Simulation summary

Formula, Case, Functional, Remark, 0→1 transition wavenumber (Morse oscillator estimate) [1/cm]
a-InGaZnO4 terminated by OH at an areal density of 6.9 nm⁻², "band of the O-H stretch of weakly hydrogen-bonded OH bonded to two Zn (one mode per cell) at the reacting site after the step O-H* + TiCl4 → O-TiCl3* + HCl, 1.2 nm² supercell", r2SCAN+rVV10, "such values missed their lab check in r2SCAN+rVV10; one small patch, and a learned potential made the glass; the product may have lower forms; rough for a hydrogen-bonded group", 3592
alpha-cristobalite SiO2 (101) surface carrying 4.9 × 10¹⁴ single silanols/cm², "band of the O-H stretch of hydrogen-bonded OH bonded to Si (one mode per cell) at the reacting site before the step O-HfCl3* + MeOH → O-HfCl2(OMe)* + HCl (earlier: HfCl4 binds at O-H and loses Cl as HCl), 1.6 nm² supercell", r2SCAN+rVV10, such values missed their lab check in r2SCAN+rVV10; rough for a hydrogen-bonded group, 3417